crystal; case; functional; remark; result
non-crystalline In2O3; O atom (bonded to 4 In at 2.06 to 2.28 Å), no defects, quench #4; r2SCAN; "such values missed their lab check; a learned potential made the glass"; "¹⁷O quadrupole coupling C_Q (eQV_zz/h) -2.54 MHz; quadrupolar asymmetry 0.87"
amorphous InGaZnO4 of low density (5.24 g/cm³); O atom (bonded to 2 In, 1 Ga and 1 Zn at 1.86 to 2.19 Å), defect-free, quenched sample 5; HSE06 on r2SCAN geometries; "such values missed their lab check; a learned potential made the glass"; ¹⁷O quadrupole coupling C_Q (eQV_zz/h) 3.27 MHz
amorphous In-Ga-O with In:Ga = 1:5; "O atom (bonded to 3 Ga; 2.23 Å from the defect) at an O vacancy holding one H (charge +1; as H on metal; the missing O was bonded to 3 Ga; nearest metals Ga at 2.0 Å, Ga at 2.2 Å, Ga at 2.7 Å, Ga at 3.0 Å and Ga at 3.3 Å)"; HSE06 on r2SCAN geometries; "such values missed their lab check; a learned potential made the glass; includes a lasting rearrangement of the glass"; ¹⁷O quadrupole coupling C_Q (eQV_zz/h) 5.88 MHz
amorphous mixed oxide of indium, gallium and zinc in the atomic proportions 3:1:1; "O atom (bonded to 2 In and 2 Ga; 2.71 Å from the defect) at an O vacancy holding one H (charge +1; as H on metal; the missing O was bonded to 3 In and 1 Ga; nearest metals Ga at 2.0 Å, In at 2.3 Å, In at 2.4 Å, In at 2.5 Å and In at 2.9 Å)"; LAK on r2SCAN geometries; "such values missed their lab check; a learned potential made the glass"; ¹⁷O quadrupole coupling C_Q (eQV_zz/h) 3.19 MHz
amorphous mixed oxide of indium, gallium and zinc in the atomic proportions 1:1:2; O atom (bonded to 1 In, 1 Ga and 1 Zn at 1.83 to 2.10 Å), no defects, quench #2; LAK on r2SCAN geometries; "such values missed their lab check; a learned potential made the glass; the sign means little, as η is near 1"; ¹⁷O quadrupole coupling C_Q (eQV_zz/h) -3.61 MHz
amorphous mixed oxide of indium, gallium and zinc in the atomic proportions 2:1:1; "O atom (bonded to 2 In and 2 Ga; to 1 In and 2 Ga without the defect; 3.03 Å from the defect) at interstitial H (charge -1; as a hydroxyl; nearest metals Ga at 2.5 Å, Ga at 2.6 Å, In at 2.8 Å, Ga at 3.1 Å and Ga at 3.1 Å)"; HSE06 on r2SCAN geometries; "such values missed their lab check; a learned potential made the glass; it may ionize in a larger cell; metals trap two of the electrons, and in HSE06 such forms are almost never as stable as charge +1; includes a lasting rearrangement of the glass"; ¹⁷O quadrupole coupling C_Q (eQV_zz/h) 3.57 MHz
amorphous In-Ga-Zn oxide (In:Ga:Zn = 1:3:2); "O atom (bonded to 3 Ga; 3.02 Å from the defect) at an O vacancy holding one H (charge -1; as H on metal; the missing O was bonded to 1 In, 1 Ga and 2 Zn; nearest metals Zn at 1.4 Å, Ga at 1.6 Å, Zn at 2.3 Å, In at 2.4 Å and Ga at 3.4 Å)"; HSE06 on r2SCAN geometries; "such values missed their lab check; a learned potential made the glass; it may ionize in a larger cell; metals trap two of the electrons, and in HSE06 such forms are almost never as stable as charge +1"; ¹⁷O quadrupole coupling C_Q (eQV_zz/h) 6.08 MHz
amorphous In-Ga oxide (In:Ga = 1:1); O atom (bonded to 1 In and 2 Ga at 1.84 to 2.32 Å), defect-free, quenched sample 3; LAK on r2SCAN geometries; "such values missed their lab check; a learned potential made the glass"; ¹⁷O quadrupole coupling C_Q (eQV_zz/h) 4.96 MHz
amorphous In-Ga-O with In:Ga = 1:2; "O atom (bonded to 2 In and 1 Ga; 3.49 Å from the defect) at an O vacancy holding one H (charge +1; as H on metal; the missing O was bonded to 1 In and 2 Ga; nearest metals Ga at 1.9 Å, Ga at 2.0 Å, In at 2.3 Å, In at 3.3 Å and Ga at 3.5 Å)"; r2SCAN; "such values missed their lab check; a learned potential made the glass"; "¹⁷O quadrupole coupling C_Q (eQV_zz/h) 5.64 MHz; quadrupolar asymmetry 0.74"
non-crystalline Ga2O3; "O atom (bonded to 3 Ga; 3.19 Å from the defect) at an O vacancy (charge 0; the missing O was bonded to 3 Ga; nearest metals Ga at 1.7 Å, Ga at 1.9 Å, Ga at 3.1 Å, Ga at 3.2 Å and Ga at 3.7 Å)"; HSE06 on r2SCAN geometries; "such values missed their lab check; a learned potential made the glass; includes a lasting rearrangement of the glass"; ¹⁷O quadrupole coupling C_Q (eQV_zz/h) 4.88 MHz
amorphous mixed oxide of indium, gallium and zinc in the atomic proportions 1:1:4; O atom (bonded to 1 Ga and 2 Zn at 1.81 to 2.02 Å), no defects, quench #2; r2SCAN; "such values missed their lab check; a learned potential made the glass"; "¹⁷O quadrupole coupling C_Q (eQV_zz/h) -4.30 MHz; quadrupolar asymmetry 0.59"
amorphous mixed oxide of indium, gallium and zinc in the atomic proportions 3:1:2; "O atom (bonded to 1 In and 2 Zn; 3.86 Å from the defect) at interstitial H (charge -1; as H on metal; nearest metals In at 1.8 Å, Ga at 2.2 Å, Zn at 2.3 Å, In at 3.1 Å and In at 3.3 Å)"; LAK on r2SCAN geometries; "such values missed their lab check; a learned potential made the glass; usually not the lowest form at this charge"; ¹⁷O quadrupole coupling C_Q (eQV_zz/h) 2.85 MHz